{"compound": "amorphous In-Ga-Zn oxide (In:Ga:Zn = 1:2:1)", "system": "hydroxyl's O at interstitial H (charge -1; with two electrons trapped on metals)", "method": "LAK on r2SCAN geometries", "remark": "such values missed their lab check; a learned potential made the glass; some sites may ionize in a larger cell; most sites include a lasting rearrangement of the glass; most sites are probably less stable than at charge +1", "unsigned ¹⁷O QCC (C_Q), avg. of 33 sites [MHz]": 5.99, "¹⁷O C_Q magnitude (min of 33 sites) [MHz]": 3.64, "highest absolute value of C_Q(¹⁷O) across 33 sites [MHz]": 7.87, "variability (1 SD) in the magnitude of the ¹⁷O QCC (C_Q) across 33 sites [MHz]": 1.06, "magnitude of the ¹⁷O quadrupole coupling constant C_Q (e²qQ/h), mean of 4 sites bonded to 2 Ga [MHz]": 7.06, "average absolute ¹⁷O quadrupole coupling constant C_Q for the 5 sites where O is bonded to 1 Ga and 1 Zn [MHz]": 6.60}
{"compound": "non-crystalline In-Zn oxide of metal composition In:Zn = 1:3", "system": "hydroxyl's O at interstitial H (charge +1)", "method": "r2SCAN", "remark": "such values missed their lab check; a learned potential made the glass; some sites include a lasting rearrangement of the glass", "average absolute ¹⁷O quadrupole coupling constant C_Q for the 8 sites where O is bonded to 1 In and 2 Zn [MHz]": 5.03, "magnitude of the ¹⁷O quadrupole coupling constant C_Q (e²qQ/h), mean of 12 sites bonded to 3 Zn [MHz]": 4.61}
{"compound": "amorphous In-Ga-Zn-O (In:Ga:Zn = 1:3:6)", "system": "O atom (of those within 4 Å) whose 1s level changes most at an O vacancy (charge +2)", "method": "HSE06 on r2SCAN geometries", "remark": "such values missed their lab check; a learned potential made the glass; some sites aren't minima in HSE06; most sites include a lasting rearrangement of the glass", "unsigned ¹⁷O QCC (C_Q), avg. of 37 sites [MHz]": 3.63, "¹⁷O C_Q magnitude (min of 37 sites) [MHz]": 1.57, "highest absolute value of C_Q(¹⁷O) across 37 sites [MHz]": 6.48, "variability (1 SD) in the magnitude of the ¹⁷O QCC (C_Q) across 37 sites [MHz]": 1.38, "average absolute ¹⁷O quadrupole coupling constant C_Q for the 4 sites where O is bonded to 2 Ga and 1 Zn [MHz]": 5.28, "average absolute ¹⁷O quadrupole coupling constant C_Q for the 3 sites where O is bonded to 2 Ga and 2 Zn [MHz]": 3.53}
{"compound": "amorphous In-Ga oxide (In:Ga = 1:1)", "system": "O atom (of those within 4 Å) whose 1s level changes most at an O vacancy (charge 0)", "method": "LAK on r2SCAN geometries", "remark": "such values missed their lab check; a learned potential made the glass; some sites may ionize in a larger cell; some sites aren't minima in HSE06; some sites include a lasting rearrangement of the glass", "average absolute ¹⁷O quadrupole coupling constant C_Q for the 3 sites where O is bonded to 2 In and 2 Ga [MHz]": 3.10, "magnitude of the ¹⁷O quadrupole coupling constant C_Q (e²qQ/h), mean of 3 sites bonded to 3 In [MHz]": 3.81, "average absolute ¹⁷O quadrupole coupling constant C_Q for the 3 sites where O is bonded to 3 In and 1 Ga [MHz]": 3.05, "average absolute ¹⁷O quadrupole coupling constant C_Q for the 5 sites where O is bonded to 1 In and 2 Ga [MHz]": 4.79}
{"compound": "glassy InGaZnO4", "system": "O atom (of those within 4 Å) whose 1s level changes most at interstitial H (charge -1)", "method": "LAK on r2SCAN geometries", "remark": "such values missed their lab check; a learned potential made the glass; some sites aren't minima in HSE06; some sites include a lasting rearrangement of the glass; most sites probably have a lower form", "unsigned ¹⁷O QCC (C_Q), avg. of 66 sites [MHz]": 3.40, "¹⁷O C_Q magnitude (min of 66 sites) [MHz]": 0.98, "highest absolute value of C_Q(¹⁷O) across 66 sites [MHz]": 5.68, "variability (1 SD) in the magnitude of the ¹⁷O QCC (C_Q) across 66 sites [MHz]": 1.26, "average absolute ¹⁷O quadrupole coupling constant C_Q for the 4 sites where O is bonded to 2 Ga and 1 Zn [MHz]": 4.84}
{"compound": "amorphous In-Ga-Zn-O (In:Ga:Zn = 3:2:1)", "system": "O atom (of those within 4 Å) whose 1s level changes most at an O vacancy (charge +2)", "method": "HSE06 on r2SCAN geometries", "remark": "such values missed their lab check; a learned potential made the glass; some sites aren't minima in HSE06; some sites include a lasting rearrangement of the glass", "magnitude of the ¹⁷O quadrupole coupling constant C_Q (e²qQ/h), mean of 3 sites bonded to 3 In [MHz]": 5.02, "average absolute ¹⁷O quadrupole coupling constant C_Q for the 4 sites where O is bonded to 3 In and 1 Ga [MHz]": 2.86, "magnitude of the ¹⁷O quadrupole coupling constant C_Q (e²qQ/h), mean of 3 sites bonded to 4 In [MHz]": 3.31, "average absolute ¹⁷O quadrupole coupling constant C_Q for the 3 sites where O is bonded to 1 In and 2 Ga [MHz]": 6.35, "¹⁷O NQCC magnitude abs(C_Q), averaged over the 5 sites where it is bonded to 1 In, 1 Ga and 1 Zn [MHz]": 4.90, "¹⁷O NQCC magnitude abs(C_Q), averaged over the 3 sites where it is bonded to 1 In, 1 Ga and 2 Zn [MHz]": 3.48}